compound & symmetry & system & functional & remark & ΔE relative to the B1 phase [meV atom⁻¹] \\
\hline
zinc-blende ScN & F-43m & - & SevenNet-l3i5 (machine-learned potential) & - & 304.0 \\
h-magnesium oxide & - & - & PW91 & - & 69.04 \\
alpha-CsCl & Pm-3m & - & PBE+D4 & doubtful: it includes the strain energy of another functional's geometry & 24.15 \\
TlI-type silver chloride & - & - & r2SCAN & doubtful: it includes the strain energy of another functional's geometry & 29.17 \\
magnesium sulfide & F-43m & - & SCAN & - & 25.59 \\
orthorhombic germanium monosulfide & - & - & rev-vdW-DF2 & - & -42.14 \\
YN & P63/mmc & started as P63/mmc & PBEsol & doubtful: it includes the strain energy of another functional's geometry & 125.6 \\
germanium selenide & P63/mmc & - & LDA & doubtful: it includes the strain energy of another functional's geometry & 81.47 \\
vanadium nitride & P63/mmc & - & PET-OMat-S (machine-learned potential) & - & -64.35 \\
VC & P63/mmc & started as NiAs type & PET-MAD-S 1.6 (machine-learned potential) & - & 190.8 \\
lead selenide & F-43m & - & revPBE & doubtful: it includes the strain energy of another functional's geometry & 124.5 \\
AsTe & P63/mmc & NiAs-type input structure & r2SCAN & doubtful & 113.3 \\
sodium iodide & Cmmm & - & LDA & doubtful: it includes the strain energy of another functional's geometry & 132.9 \\
sodium chloride & P63/mmc & - & PET-MAD-S 1.6 (machine-learned potential) & - & 65.59 \\
lutetium monosulfide & P63/mmc & - & PBE & doubtful: it includes the strain energy of another functional's geometry & 81.11 \\
LuSe & P63/mmc & - & PBEsol & doubtful & 30.31 \\
lead telluride & P63/mmc & - & r2SCAN+rVV10 & - & 43.52 \\
calcium sulfide & P63/mmc & - & PBE & - & 117.2 \\
indium monotelluride & Pm-3m & - & LDA & doubtful: it includes the strain energy of another functional's geometry & 211.5 \\
iron(II) oxide & Fm-3m & R-3m before relaxation & SCAN & doubtful: it includes the strain energy of another functional's geometry & 0.03 \\
zinc-blende niobium nitride & F-43m & - & LDA & doubtful: it includes the strain energy of another functional's geometry & 336.1 \\
germanium telluride & F-43m & - & LDA & - & 371.5 \\
strontium oxide & P63/mmc & initially wurtzite & rigid-ion Morse (force field) & - & 152.3 \\
LiCl & P63mc & - & PBEsol & doubtful: it includes the strain energy of another functional's geometry & 14.27 \\
potassium chloride & P63/mmc & - & PBEsol & doubtful: it includes the strain energy of another functional's geometry & 70.49 \\
barium sulfide & P63/mmc & initially wurtzite & PET-MAD-S 1.6+D3(BJ) (machine-learned potential) & - & 167.6 \\
LiF & Pm-3m & - & r2SCAN & - & 314.6 \\
TiC & P-6m2 & - & MACE-MPA-0 (machine-learned potential) & - & 593.4 \\
lutetium monotelluride & P-6m2 & - & r2SCAN+SOC & doubtful: it includes the strain energy of another functional's geometry & -23.93 \\
aluminum nitride & P-6m2 & - & PBEsol & - & 664.3 \\
cubic aluminum antimonide & - & - & WC & - & -152.2 \\
zinc-blende zirconium carbide & - & - & revPBE & doubtful: it includes the strain energy of another functional's geometry & 592.7 \\